DFT (r2SCAN) gives Ti4N3 (R-3m) a surface energy of the easiest face's energetically favored termination at the upper limit of the N chemical potential of 1.72 J/m2.

DFT (r2SCAN) predicts that Ti5CN4 (R-3m) has a surface energy of the easiest face's energetically favored termination at the upper limit of the N chemical potential of 1.56 J/m2 and a Φ (lowest-energy face, lowest-energy termination, N-rich limit) of 2.99 eV.

DFT (r2SCAN) predicts that Sc3Hf4N8 (C2/m) has a surface energy of the easiest face's energetically favored termination at the upper limit of the N chemical potential of 1.20 J/m2 and a Φ (lowest-energy face, lowest-energy termination, N-rich limit) of 2.88 eV.

DFT (r2SCAN) gives HfTaN (P-3m1) (rich: N) a surface energy of the easiest face's energetically favored termination at the upper limit of the N chemical potential of 2.09 J/m2 and a Φ (lowest-energy face, lowest-energy termination, N-rich limit) of 3.84 eV.

DFT (r2SCAN) gives Hf4N3 (R3m) a surface energy of the easiest face's energetically favored termination at the upper limit of the N chemical potential of 2.42 J/m2.

DFT (r2SCAN) predicts that InHf3N2 (P63/mmc) has a surface energy of the easiest face's energetically favored termination at the upper limit of the N chemical potential of 1.51 J/m2 and a Φ (lowest-energy face, lowest-energy termination, N-rich limit) of 4.23 eV.

DFT (r2SCAN) predicts that CaLaN (P4/nmm) has a surface energy of the easiest face's energetically favored termination at the upper limit of the N chemical potential of 0.41 J/m2 and a Φ (lowest-energy face, lowest-energy termination, N-rich limit) of 2.78 eV.

DFT (r2SCAN) gives Hf4CN3 (R-3m) a surface energy of the easiest face's energetically favored termination at the upper limit of the N chemical potential of 1.74 J/m2 and a Φ (lowest-energy face, lowest-energy termination, N-rich limit) of 2.33 eV.